When thortveitite-type Co$_2$P$_2$O$_7$ is calculated with PBEsol+SOC, the net spin moment is 0.54 Bohr magnetons per atom.
When Co$_6$Ag (C2/m) is calculated with SOGGA11, the net spin moment is 1.39 Bohr magnetons per atom.
We ran r2SCAN on MnRh$_5$Co$_2$ (I4/mmm) and found that its net spin moment is 1.26 Bohr magnetons per atom.
We ran HSE06 on CsMnFeCl$_6$ (P312) (remark: not the ground state) and found that its net spin moment is 1.11 Bohr magnetons per atom.
We ran LDA+U on Fe$_2$Cr$_3$O$_{12}$ (P2$_1$/c) (remark: not the ground state; doubtful: the cell isn't fully relaxed) and found that its net spin moment is 0.59 Bohr magnetons per atom.
We ran v2-sregTM on VSe (P6$_3$/mmc) (remark: not the ground state) and found that its net spin moment is 1.41 Bohr magnetons per atom.
We ran r2SCAN on Fe$_2$Ni$_9$Cu (P4/mmm) and found that its net spin moment is 0.99 Bohr magnetons per atom.
When Sc$_2$FeVO$_6$ (R3) ((0001)-plane biaxial strain: -0.8%) is calculated with rMS-RPBEl, the net spin moment is 0.60 Bohr magnetons per atom.
When Ba$_2$SrIrO$_6$ (Fm$\bar{3}$m) is calculated with r2SCAN, the net spin moment is 0.30 Bohr magnetons per atom.
When VTi$_4$S$_6$Se$_4$ (P3m1) (lattice fixed to that of VSn$_4$S$_6$Se$_4$) is calculated with HSE06, the net spin moment is 0.07 Bohr magnetons per atom.
When RbCeS$_2$ (R$\bar{3}$m) is calculated with B3PW91, the net spin moment is 0.25 Bohr magnetons per atom.
We ran PBEsol+SOC on GdLuO3 (P63/mmc) (on the lattice of GdScO3) and found that its net spin moment is 1.39 Bohr magnetons per atom.